Q: What does RPBE//rev-vdW-DF2 give for Al(N(CH3)2) adsorbed on Al-terminated Al3Ti(110) (remark: the same calculation in rev-vdW-DF2 missed its lab check)?
A: The formation energy (against Al(s), CH4(g), NH3(g) and H2(g)) is 2.01 eV.

Q: What does HSE06 on r2SCAN geometries give for an In atom (bonded to 6 O; to 5 O without the defect; 3.98 Å from the defect) at an O vacancy holding one H (charge -1; as H on metal; the missing O was bonded to 3 In; nearest metals In at 2.1 Å, In at 2.4 Å, In at 2.5 Å, In at 3.2 Å and In at 3.6 Å) in In2O3 in the amorphous state (remark: such values missed their lab check, which had only other elements; a learned potential made the glass; it may ionize in a larger cell; metals trap two of the electrons, and in HSE06 such forms are almost never as stable as charge +1; includes a lasting rearrangement of the glass)?
A: The quadrupole coupling C_Q of ¹¹⁵In is -315 MHz.

Q: What does ωB97M-V//ωB97X-D3(BJ) give for the gas-phase dissociation TiCl3(NEtMe)⁺ → TiCl2(NEtMe)⁺ (rearranged) + Cl (remark: not checked against measurements; the ion is at best metastable)?
A: The dissociation energy at 0 K is 2.84 eV.

Task: estimate the r2SCAN ΔSCF on r2SCAN+rVV10 geometries result for an F atom (bonded to Si of the surface; accepting an H bond from O) of reacted F2 (split into F (on Si) and HF (with H from the slab, with no bond to the surface)) on 4H-SiC(0001) with each outermost Si capped by one OH (adsorbed at a surface density of 1.02 × 10¹⁴ per cm²) (remark: an idealized termination; other products may be lower).
Answer: core-level F 1s binding energy (from the vacuum level of the adsorbate-free surface, calibrated to one measured line) 690.85 eV